* Co2 Ti1 Zr1 (space group Fm-3m), -0.8% (111) biaxial strain: PBEsol atomic volume 14.0 Å³ per atom